DFT results

DFT (r2SCAN) run on Sr₂Pd₂Au (space group Immm) finished: product of resistivity and electron mean free path along the least favourable axis = 28.5 ×10⁻¹⁶ Ω m²
DFT (r2SCAN) run on SrPt4Sn (space group F-43m) finished: first-neighbor distance r(Pt–Pt) = 2.71 Å, minimum Pt–Sn interatomic distance = 3.19 Å, minimum Sr–Pt interatomic distance = 3.19 Å
r²SCAN+rVV10 run on Ba₂La₄Sb₃N₂ (space group I4/mmm) finished: Fermi-level density of states = 0.28 per eV per atom
DFT (r2SCAN) run on HfPt5Al (space group P4/mmm) finished: Hf 5d contribution to N(EF) in states per eV per Hf atom = 0.18, Pt 5d contribution to N(EF) in states per eV per Pt atom = 0.27, Al 3p contribution to N(EF) in states per eV per Al atom = 0.13
DFT (r2SCAN) run on La₃Ir₄P₄ (space group Immm) finished: average QTAIM atomic volume of La = 19.4 Å3, average QTAIM atomic volume of Ir = 20.2 Å3, average QTAIM atomic volume of P = 16.7 Å3
DFT (r2SCAN) run on CoPt₂Ge₄ (space group C2/m) finished: minimum Co–Ge interatomic distance = 2.39 Å, minimum Pt–Ge interatomic distance = 2.51 Å
r²SCAN+rVV10 run on C₄H₂O₃ (space group P2₁2₁2₁) finished: effective electron mass in the a direction = 4.5 m_0, electron mass parallel to the b-axis = 5.2 m_0, me*[001] = 16 m_0
DFT (r2SCAN) run on CuCoPdS4 (space group Imma) finished: Cu 3d contribution to N(EF) in states per eV per Cu atom = 0.053, Pd 4d contribution to N(EF) in states per eV per Pd atom = 0.020, Co 3d contribution to N(EF) in states per eV per Co atom = 0.013, S 3p contribution to N(EF) in states per eV per S atom = 0.046
DFT (r2SCAN) run on Hf₂Al₃ (space group P4/m) finished: mean imaginary part of the interband dielectric function from 800 to 2500 nm = 39
DFT (r2SCAN) run on Ta₂FePtSn₂ (space group I-42d) finished: energy above the ground-state hull = 9 meV atom⁻¹, cohesive energy (E_coh) = 5.77 eV atom⁻¹, calculated density = 12.52 g cm⁻³, SOC-corrected formation energy = -0.311 eV atom⁻¹
DFT (r2SCAN) run on LaIrGeSi₂ (space group I4mm) finished: interband ε2 at 0.5 eV = 27, interband ε2 at 0.75 eV = 30, interband ε2 at 1 eV = 34, interband ε2 at 1.25 eV = 21, interband ε2 at 1.5 eV = 31, interband ε2 at 2 eV = 20
DFT (r2SCAN) run on Y6PtP2S3 (space group C2/m) finished: zz component of the P electric-field-gradient tensor in its principal axis system = 0.65 ×10²¹ V/m², asymmetry parameter of the electric field gradient at P = 0.35
r²SCAN shifted to the HSE06 gap run on Pb2CrO5 (space group C2/m) finished: long-wavelength refractive index = 2.28, optical dielectric constant = 5.19, 589 nm refractive index = 2.41, Δn (long-wavelength limit) = 0.100, birefringence Δn at 589 nm = 0.133, νd = 11 [experimental value: refractive index 2.38 (phoenicochroite, at 589 nm, least principal value)]
r²SCAN+rVV10 run on CuC₃NH₄I (space group P-1) finished: effective hole mass along a direction 15° from the a axis = 1.9 m_0, hole mass mh at 13° off the b-axis = 4.1 m_0, hole effective mass at 5° from the normal to the ab plane = 24 m_0
r²SCAN+U+rVV10 run on CrIrI₆ (space group C2) finished: chromium site moment = 3.16 Bohr magnetons
DFT (r2SCAN) run on Pd₈CuSi₂ (space group C2/m) finished: average QTAIM atomic volume of Pd = 16.0 Å3, average QTAIM atomic volume of Cu = 12.0 Å3, average QTAIM atomic volume of Si = 9.3 Å3
r²SCAN+rVV10 run on indium monotelluride (InTe) (space group R3m) finished: electron effective mass in the ab plane = 0.28 m_0, me*[001] = 0.25 m_0 [experimental value: InTe (tetragonal, I4/mcm): electron mass 0.09 m_e]
r²SCAN+rVV10 run on Rb2NbCl5F (space group I4mm) finished: effective mass of electrons = 3.20 m_0
DFT (r2SCAN) run on CaMgGe₂ (space group Pnma) finished: E_form = -0.46 eV atom⁻¹
DFT (r2SCAN) run on monoclinic calcium pyroniobate finished: elastic stiffness C11 = 299 GPa, elastic stiffness C12 = 86.1 GPa, elastic stiffness C13 = 66.3 GPa, elastic stiffness C22 = 219 GPa, elastic stiffness C23 = 72.0 GPa, elastic stiffness C33 = 178 GPa
DFT (r2SCAN) run on Ir₅CuGa₄ (space group P4/mmm) finished: product of resistivity and electron mean free path along the least favourable axis = 25.2 ×10⁻¹⁶ Ω m²
r²SCAN shifted to the HSE06 gap run on Rb₂Zn₃S₄ (space group Ibam) finished: long-wavelength refractive index = 2.09, optical dielectric constant = 4.37, 589 nm refractive index = 2.16, Δn (long-wavelength limit) = 0.058, birefringence Δn at 589 nm = 0.067, νd = 21
r²SCAN+rVV10 run on K4US5 (space group I4) finished: average net Bader charge per K atom = 0.81 e, average net Bader charge per U atom = 2.19 e, average net Bader charge per S atom = -1.08 e
hybrid DFT (HSE06) run on YBiCu2O2Se2 (space group P4mm) finished: theoretical Eg^dir = 1.42 eV, theoretical energy gap including spin-orbit interaction = 1.08 eV, theoretical smallest same-k valence-to-conduction gap with SOC = 1.08 eV